{"formula": "rhombohedral LaAlO₃", "sg": "#167", "case": "hydrogen in an interstitial position next to calcium substituting for lanthanum", "xc": "PBE0", "E_bind (Ca_La⁰ + Hᵢ⁺¹ -> (Ca_La-Hᵢ)⁺¹, positive if bound) [eV]": 0.38, "E_bind (Ca_La⁻¹ + Hᵢ⁺¹ -> (Ca_La-Hᵢ)⁰, positive if bound) [eV]": 0.46, "E_bind (Ca_La⁻¹ + Hᵢ⁻¹ -> (Ca_La-Hᵢ)⁻², positive if bound) [eV]": -0.08}